Computed values

When the recoil ejection of Cu from the surface of pristine copper (100) surface (one run with a 8.799 eV kick on the outermost Cu, bonded to the surface by 8 Cu-Cu bonds, 50° from the outward normal at a random open azimuth, 1.01 nm² surface cell at 0 K) is calculated with r2SCAN molecular dynamics (remark: may be off, as the trajectory didn't conserve energy well), the rise of the Cu (at 15.43 fs) is 0.51 Å, the rise of the Cu (at 32.56 fs) is 1.06 Å, the rise of the Cu (at 46.33 fs) is 1.52 Å, the rise of the Cu (at 62.44 fs) is 2.02 Å, the rise of the Cu (at 81.45 fs) is 2.55 Å and the rise of the Cu (at 101.61 fs) is 3.02 Å.